DFT results

Task: estimate the RPBE at r2SCAN's lattice result for the H interstitial (Hᵢ) in zirconium silicate (I4₁/amd) (q = +1, point group C1).
Answer: length of the defect's H-O bond 1.007 Å and H···O distance from the defect H atom to the nearest acceptor it points toward 1.811 Å

Task: estimate the PBEsol + non-self-consistent spin-orbit coupling on rescaled r2SCAN geometries result for a freestanding (110) thin film (t = 1.12 nm) of tungsten (Im-3m) (5 layers of atoms, upper face decorated with ordered oxygen adatoms (7 nm⁻²), J ∥ [1-1-1], T = 300 K) (remark: not checked against measurements).
Answer: ballistic electrical conductance per unit width with a rigid -0.2 eV shift of the Fermi level 10.9 G₀/nm, ballistic electrical conductance per unit width with a rigid -0.1 eV shift of the Fermi level 10.9 G₀/nm, ballistic electrical conductance per unit width with a rigid +0.1 eV shift of the Fermi level 12.5 G₀/nm and ballistic electrical conductance per unit width with a rigid +0.2 eV shift of the Fermi level 12.6 G₀/nm

Q: What does GGA-PBEsol give for perovskite BaZrO3 with 2 Gd for Ba and 1 Ba vacancy in 8 formula units (lowest arrangement found, stress-free, space group Pmm2, pseudocubic axes a ≤ b ≤ c) (remark: the same calculation in r2SCAN+rVV10 missed its lab check; the cell is polar, so this may be a frozen ferroelectric's response)?
A: The soft-mode wavenumber along a is 232 cm-1, the soft-mode frequency (E ∥ b) is 199 cm-1, the soft-mode frequency (E ∥ c) is 137 cm-1, the soft-mode fraction of the ionic dielectric constant along a is 0.21, the soft-mode fraction of the ionic dielectric constant along b is 0.11 and the soft-mode fraction of the ionic dielectric constant along c is 0.11.

Q: What does RPBE on r2SCAN geometries give for a recoiling O atom in InGaZnO4 (layered, Ga/Zn-ordered structure, axes b < a < c, bonded to 3 In and 1 Zn, 182-atom cell at 0 K, kicked along [0.54 -0.85 1], 38° from pointing at a bonded neighbour, on a line that passes 0.7 Å from the O atom 4.7 Å ahead, one trajectory after a recoil of 18.8 eV) (remark: not checked against measurements; may be off, as a trajectory didn't conserve energy well)?
A: The maximum potential energy along the trajectory relative to the perfect crystal is 14.26 eV.

Task: estimate the transition-state theory with Eckart tunneling on r2SCAN-D4//ωB97X-D3(BJ) result for the gas-phase oxidative addition IrCl3 + HI → IrHCl3I (remark: the same calculation in ωB97M-V missed its lab check on rates; overstated, as the saddle lies below the reactants; may be far slower at low pressure; strong spin-orbit coupling is left out).
Answer: log10 k_HPL at 100 °C (k in cm³/molecule/s) -9.6, log10 k_HPL at 200 °C (k in cm³/molecule/s) -9.6, log10 k_HPL at 300 °C (k in cm³/molecule/s) -9.6 and log10 k_HPL at 400 °C (k in cm³/molecule/s) -9.8

Task: estimate the LAK on r2SCAN geometries result for a Ga atom (neighbours O at 1.87, 1.87, 1.88 and 1.91 Å; nearest metal Ga at 3.06 Å; 4.56 Å from the defect) at an O vacancy holding one H (charge 0; as H on metal; the missing O was bonded to 2 Ga and 1 Zn; nearest metals Ga at 1.8 Å, Zn at 2.0 Å, Ga at 2.2 Å, Ga at 2.6 Å and Ga at 2.8 Å) in amorphous Ga-Zn oxide (Ga:Zn = 5:1) (remark: a learned potential made the glass; it may ionize in a larger cell; this form is never the stable one in HSE06).
Answer: s-channel spin population in the atom's projector augmented-wave sphere 0.011 electrons, p component of the local spin magnetization in the PAW sphere 0.006 electrons and d-orbital spin population in the atom's PAW sphere 0.002 electrons

Task: estimate the r2SCAN+rVV10 on rev-vdW-DF2 geometries result for an ordered monolayer of the phosphonic acid C4H11O3P (R-PO(OH)2 → RPO3* + H2, R = butyl) on clean Cu(111) (packing density 5.21 molecules/nm², 2 per supercell) (remark: not checked against measurements; the molecules pull a cation off the surface, and may etch it).
Answer: ΔE_rxn per molecule (vs uncoated surface + gas, negative if favourable) -1.04 eV

Q: What does RPBE + harmonic transition-state theory on rescaled r2SCAN geometries and vibrations give for migration of the Br interstitial in cobalt aluminide (Pm-3m) (HBr and H₂ partial pressures of 1 bar each, dilute-solution approximation, compound formation neglected) (remark: not checked against measurements; run without spin, though r2SCAN would give the crystal moments; the small cell strains the interstitial, raising its energy; the small cell strains the saddle, raising its energy)?
A: The log₁₀ of the permeability Φ (atoms m⁻¹ s⁻¹) at 100 °C is -123.7, the log₁₀ of the permeability Φ (atoms m⁻¹ s⁻¹) at 400 °C is -61.1 and the log₁₀ of the permeability Φ (atoms m⁻¹ s⁻¹) at 800 °C is -31.9.

Q: What does RPBE on r2SCAN geometries give for the Ge interstitial (Geᵢ) in molybdenum mononitride (Pnma) (remark: not checked against measurements; the perfect host can distort, which makes this less sure; it pushes an atom of N off its site)?
A: The solution energy of Ge relative to bulk Ge is 6.66 eV.

Task: estimate the r2SCAN molecular dynamics result for one impact of a neutral 5 eV F atom on bromine-terminated silicon (100) in the 2×1 reconstruction (one Br at each end of every dimer) (incident along the surface normal, aim point 0.1 Å from the topmost Si, trajectory 0.77 Å from Br (2.1 Å above the top) and 0.10 Å from a top Si, T = 0 K, depth measured down from the topmost host atom (negative above)) (remark: one trajectory, not a mean).
Answer: E_k(slab) after 51.2 fs 2.06 eV, E_k(slab) after 62 fs 2.03 eV, E_k(slab) after 73.6 fs 2.08 eV, E_k(slab) after 85.1 fs 2.07 eV, E_k(slab) after 107.8 fs 1.75 eV and E_k(slab) after 119.3 fs 1.55 eV

Q: What does HSE06 on r2SCAN+rVV10 geometries give for polar orthorhombic HfO₂ (space group 29) with cation-site Lu at 6.25% and compensating O vacancies on 1.56% of the O sublattice ((001) film with ε_xx = ε_yy = -2% in the film plane, one Hf₃₀Lu₂O₆₃ SQS supercell, all polar units switched together via the tetragonal phase)?
A: The calculated bandgap (at the transition state) is 5.5 eV.

Q: What does r²SCAN give for In impurity at the (11-21) symmetric tilt boundary with [1-100] tilt axis in hexagonal close-packed Ru (on the most open Ru site of the GB, 1 solute/0.84 nm²) (remark: this method missed its lab check)?
A: The E_seg relative to a substitutional site in bulk Ru (negative if bound) is -0.54 eV.